| Compound | Space group | Case | Method | Remark | Result |
|---|---|---|---|---|---|
| gaseous ZrCl4 | - | name: zirconium tetrachloride | G0W0@ωB97X-D3(BJ)//ωB97X-D3(BJ) | not checked against measurements | vertical ionization energy from occupied level 7 (counted from the HOMO, degenerate levels as one) 25.1 eV; vertical ionization energy from occupied level 8 (counted from the HOMO, degenerate levels as one) 39.1 eV |
| P vacancy near the Al2O3/In-terminated InP(001) interface | - | InP side of interface 1 (upper cation-terminated (001) face, against Al2O3), 8.0 Å deep, coordinated by 4 In | r2SCAN | one site in one model; shallow levels aren't counted | thermodynamically stable charge state for E_F at the InP valence band maximum 1 e; thermodynamically stable charge state at E_F = E_CBM in InP -1 e |
| hydroxylated ZnO (wurtzite) (0001), 5.6 bridging OH/nm^2 | - | reaction O-SnBr3* + H2O → O-SnBr2(OH)* + HBr (co-reactant's ligand exchange; following O-H* + SnBr4 → O-SnBr3* + HBr; the grafted Sn is bonded to one O and one OH of the surface), surface supercell of 1.08 nm² | r²SCAN+rVV10 | other bonds change too; the polar slab has an unscreened field; the reference surface relaxed to a lower form | d(Sn-O) of the new bond, product 2.08 Å |
| amorphous In-Ga oxide (In:Ga = 2:1) | - | Ga atom (neighbours O at 1.80, 1.84, 1.87 and 1.94 Å; nearest metal Ga at 2.80 Å; 3.7 Å from the defect) at interstitial H (charge +1; as a hydroxyl; nearest metals Ga at 2.5 Å, In at 2.7 Å, In at 2.8 Å, Ga at 3.1 Å and In at 3.1 Å) | LAK ΔSCF on r²SCAN geometries | not checked against measurements; a learned potential made the glass; includes a lasting rearrangement of the glass; without the cell's charged background, about 0.2 eV higher per unit of positive charge | core-electron binding energy shift ΔCEBE of Ga 2p from the Ga mean in the defect-free film 0.06 eV |
| hydroxylated (101) face of α-cristobalite SiO2 with 4.9 OH nm⁻² present as single silanols | - | band of the scissor of CH2 bonded to C and Zn (one mode per cell) at the reacting site after the step O-SiMe3* + ZnEt2 → O-ZnEt* + SiMe3Et (earlier: SiMe3(NMe2) binds at O-H and loses NMe2 as HNMe2), simulation cell of 1.6 nm² | rev-vdW-DF2 | not checked against measurements; the product may have lower forms | IR band intensity per simulation cell (electric field along the surface normal) 3.4 km/mol |
| h-boron nitride | - | complex formed by B-site Mg and the N vacancy, -2 charge state, lattice parameters fixed at experimental values | r2SCAN | the vacancy's electrons may be shared out unevenly | 2-atom average of the B net atomic charge (Bader) at 1.7 Å from the defect center 0.95 e; 2-atom average of the N net atomic charge (Bader) at 2.2 Å from the defect center -2.20 e; 2-atom average of the N net atomic charge (Bader) at 2.5 Å from the defect center -2.19 e; 2-atom average of the B net atomic charge (Bader) at 2.7 Å from the defect center 2.20 e; Bader charge of one B atom 2.8 Å from the defect center 2.11 e; Bader charge of one N atom 2.9 Å from the defect center -2.30 e |
| niobium nitride | P-6m2 | vacancy-assisted Cd migration, on the N sublattice, in a pair with one N vacancy | r2SCAN | this method missed its lab check; an upper bound; a structure wasn't relaxed in its final electronic state | activation energy for diffusion with a frozen-in vacancy concentration 2.33 eV |
| Si0.75Ge0.25(110) strained to Si, with nitrided SiO2 on top | - | Si atom (bonded to 1 O at 1.62 Å, 1 N at 1.75 Å and 2 Si at 2.30 to 2.39 Å; 1.8 Å from the defect's centre; 0.8 Å into the Si0.75Ge0.25 from the interface) at an N dangling bond (backed by two Si) (charge 0; spin moment 1 μB; 0.2 Å into the Si0.75Ge0.25 from the interface) in a stack | PBEsol ΔSCF on HSE06 geometries | atoms' shifts narrowly missed their lab check; one small model of the interface; the mean of any spin-split line; the defect has rebonded away from its first site; the frozen core made Si's shifts 12% too large in test molecules | Si 2p XPS peak shift towards higher binding energy from the mean peak position inside defect-free Si0.75Ge0.25 1.19 eV |